Q: What does TASK give for interstitial H near the interface of Si0.5Ge0.5 on Si(001) with the Si0.5Ge0.5 coherently strained (0.0 Å into the Si from interface 1, bonded to 1 Ge + 1 Si at charge +1, bonded to 1 Si at charge -1) (remark: one site in one model; shallow levels aren't counted)?
A: The stable charge with the Fermi level at the VBM of Si0.5Ge0.5 is 1 e and the stable charge with the Fermi level at the CBM of Si0.5Ge0.5 is -1 e.